DFT results

AlInGa2Sb4 (space group P222), 1 + 1 superlattice; r2SCAN meta-GGA; mean bond length at the Al site for 6-fold coordination: 2.948 angstrom